{"formula": "rhodium", "sg": "Fm-3m", "case": "phosphorus hopping between interstitial positions, PH₃/H₂ atmosphere at 1 bar per gas, treated as a dilute solid solution with no compound precipitation", "xc": "r2SCAN + harmonic transition-state theory", "remark": "not checked against measurements; the small cell strains the saddle, raising its energy", "log10 permeability in atoms/(m·s) at 100 °C": -14.7, "log10 permeability in atoms/(m·s) at 400 °C": 2.1, "log10 permeability in atoms/(m·s) at 800 °C": 10.1}
{"formula": "copper", "sg": "Fm-3m", "case": "hydrogen hopping between interstitial positions, without tunneling correction, p(H₂) = 1 bar, dilute limit assumed, compound formation ignored", "xc": "RPBE + harmonic transition-state theory on rescaled r2SCAN geometries and vibrations", "remark": "the same calculation in r2SCAN missed its lab check on activation energies", "log10 permeability in atoms/(m·s) at 100 °C": 6.8, "log10 permeability in atoms/(m·s) at 400 °C": 12.4, "log10 permeability in atoms/(m·s) at 800 °C": 15.1}
{"formula": "RuSi", "sg": "Pm-3m", "case": "O migration by the interstitial mechanism, under 1 bar of O2, as if the solution stayed dilute and no compound formed", "xc": "r2SCAN + harmonic transition-state theory", "remark": "not checked against measurements; reaching this path from the most stable site may cost more", "log10 permeability in atoms/(m·s) at 100 °C": -12.7, "log10 permeability in atoms/(m·s) at 400 °C": 0.9, "log10 permeability in atoms/(m·s) at 800 °C": 7.3}
{"formula": "titanium monosilicide", "sg": "Pnma", "case": "fluorine hopping between interstitial positions, fastest diffusion direction [010], 1 bar F₂, dilute limit assumed, compound formation neglected", "xc": "r2SCAN + harmonic transition-state theory", "remark": "not checked against measurements; beyond the dilute limit, so only a formal value", "log10 permeability in atoms/(m·s) at 100 °C": 14.3, "log10 permeability in atoms/(m·s) at 400 °C": 15.9}
{"formula": "titanium nitride", "sg": "Fm-3m", "case": "oxygen hopping between interstitial positions, H₂O/H₂ atmosphere at 1 bar per gas, treated as a dilute solid solution with no compound precipitation", "xc": "r2SCAN + harmonic transition-state theory", "remark": "not checked against measurements", "log10 permeability in atoms/(m·s) at 100 °C": -55.0, "log10 permeability in atoms/(m·s) at 400 °C": -21.3, "log10 permeability in atoms/(m·s) at 800 °C": -5.5}
{"formula": "iridium monosilicide", "sg": "Pnma", "case": "nitrogen hopping between interstitial positions, fastest diffusion direction [010], 1 bar N₂, dilute limit assumed, compound formation neglected", "xc": "PBEsol + harmonic transition-state theory on rescaled r2SCAN geometries and vibrations", "remark": "not checked against measurements; reaching this path from the most stable site may cost more", "log10 permeability in atoms/(m·s) at 100 °C": -19.9, "log10 permeability in atoms/(m·s) at 400 °C": -3.2, "log10 permeability in atoms/(m·s) at 800 °C": 4.6}
{"formula": "cobalt", "sg": "P6₃/mmc", "case": "boron hopping between interstitial positions, ferromagnetic, along the fastest direction, in the (001) plane, B₂H₆ and H₂ partial pressures of 1 bar each, assuming a dilute solution and no compound formation", "xc": "PBEsol + harmonic transition-state theory on rescaled RPBE geometries and vibrations", "remark": "the same calculation in RPBE missed its lab check on diffusivities; beyond the dilute limit, so only a formal value", "log10 permeability in atoms/(m·s) at 100 °C": 8.1, "log10 permeability in atoms/(m·s) at 400 °C": 17.1, "log10 permeability in atoms/(m·s) at 800 °C": 21.3}
{"formula": "hafnium", "sg": "P6₃/mmc", "case": "oxygen hopping between interstitial positions, fastest diffusion direction, nearly isotropic, p(H₂O) = p(H₂) = 1 bar, assuming a dilute solution and no compound formation", "xc": "r2SCAN+rVV10 + harmonic transition-state theory on rescaled r2SCAN geometries and vibrations", "remark": "the same calculation in r2SCAN missed its lab check on diffusivities; beyond the dilute limit, so only a formal value", "log10 permeability in atoms/(m·s) at 100 °C": 41.2, "log10 permeability in atoms/(m·s) at 400 °C": 32.0, "log10 permeability in atoms/(m·s) at 800 °C": 27.9}
{"formula": "scandium trialuminide", "sg": "Pm-3m", "case": "oxygen hopping between interstitial positions, H₂O/H₂ atmosphere at 1 bar per gas, treated as a dilute solid solution with no compound precipitation", "xc": "PBEsol + harmonic transition-state theory on rescaled r2SCAN geometries and vibrations", "remark": "not checked against measurements; beyond the dilute limit, so only a formal value", "log10 permeability in atoms/(m·s) at 100 °C": 20.5, "log10 permeability in atoms/(m·s) at 400 °C": 20.4, "log10 permeability in atoms/(m·s) at 800 °C": 20.5}
{"formula": "OsAl", "sg": "Pm-3m", "case": "chlorine hopping between interstitial positions, HCl/H₂ atmosphere at 1 bar per gas, treated as a dilute solid solution with no compound precipitation", "xc": "PBEsol + harmonic transition-state theory on rescaled r2SCAN geometries and vibrations", "remark": "not checked against measurements; the small cell strains the saddle, raising its energy; the barrier differs much at the rougher settings that chose the path", "log10 permeability in atoms/(m·s) at 100 °C": -85.4, "log10 permeability in atoms/(m·s) at 400 °C": -39.7, "log10 permeability in atoms/(m·s) at 800 °C": -18.4}
{"formula": "titanium trialuminide", "sg": "I4/mmm", "case": "nitrogen hopping between interstitial positions, fastest direction, in the (001) plane, at 1 bar N₂, assuming a dilute solution and no compound formation", "xc": "RPBE + harmonic transition-state theory on rescaled r2SCAN geometries and vibrations", "remark": "not checked against measurements", "log10 permeability in atoms/(m·s) at 800 °C": 13.8}
{"formula": "tantalum carbide", "sg": "Fm-3m", "case": "chlorine hopping between interstitial positions, at rest Cl takes a site of C and pushes that atom out, under 1 bar each of HCl and H2, as if the solution stayed dilute and no compound formed", "xc": "r2SCAN + harmonic transition-state theory", "remark": "not checked against measurements; the small cell strains the interstitial, raising its energy; the small cell strains the saddle, raising its energy; a lower path may have been missed", "log10 permeability in atoms/(m·s) at 100 °C": -155.2, "log10 permeability in atoms/(m·s) at 400 °C": -78.4, "log10 permeability in atoms/(m·s) at 800 °C": -42.8}
{"formula": "V", "sg": "Im-3m", "case": "H migration by the interstitial mechanism, no tunneling, under 1 bar of H2, as if the solution stayed dilute and no compound formed", "xc": "RPBE + harmonic transition-state theory on rescaled r2SCAN geometries and vibrations", "remark": "the same calculation in r2SCAN missed its lab check on activation energies; run without spin, though r2SCAN would give the crystal moments; rough, as the barrier is comparable to kT", "log10 permeability in atoms/(m·s) at 800 °C": 19.7}
{"formula": "tungsten carbide", "sg": "P-6m2", "case": "oxygen hopping between interstitial positions, parallel to [001], where diffusion is fastest, H₂O and H₂ partial pressures of 1 bar each, dilute-solution approximation, ignoring compound formation", "xc": "r2SCAN+rVV10 + harmonic transition-state theory on rescaled r2SCAN geometries and vibrations", "remark": "not checked against measurements; a lower path may have been missed", "log10 permeability in atoms/(m·s) at 100 °C": -75.7, "log10 permeability in atoms/(m·s) at 400 °C": -32.7, "log10 permeability in atoms/(m·s) at 800 °C": -12.6}
{"formula": "ruthenium", "sg": "P6₃/mmc", "case": "oxygen hopping between interstitial positions, fastest diffusion direction [001], 1 bar O₂, dilute limit assumed, compound formation neglected", "xc": "PBEsol + harmonic transition-state theory on rescaled r2SCAN geometries and vibrations", "remark": "the same calculation in r2SCAN missed its lab check on diffusivities; reaching this path from the most stable site may cost more", "log10 permeability in atoms/(m·s) at 100 °C": -14.3, "log10 permeability in atoms/(m·s) at 400 °C": -0.1, "log10 permeability in atoms/(m·s) at 800 °C": 6.6}
{"formula": "Ru2Al3", "sg": "I4/mmm", "case": "N migration by the interstitial mechanism, in the fastest direction, within the (001) plane, under 1 bar of N2, as if the solution stayed dilute and no compound formed", "xc": "RPBE + harmonic transition-state theory on rescaled r2SCAN geometries and vibrations", "remark": "not checked against measurements; reaching this path from the most stable site may cost more", "log10 permeability in atoms/(m·s) at 100 °C": -9.0, "log10 permeability in atoms/(m·s) at 400 °C": 2.9, "log10 permeability in atoms/(m·s) at 800 °C": 8.5}